Computed values

| Compound | Space group | Method | Atomic volume [Å³ per atom] |
|---|---|---|---|
| tetragonal Cs₂SrBr₂Cl₂ | No. 139 | HSEsol | 40.1 |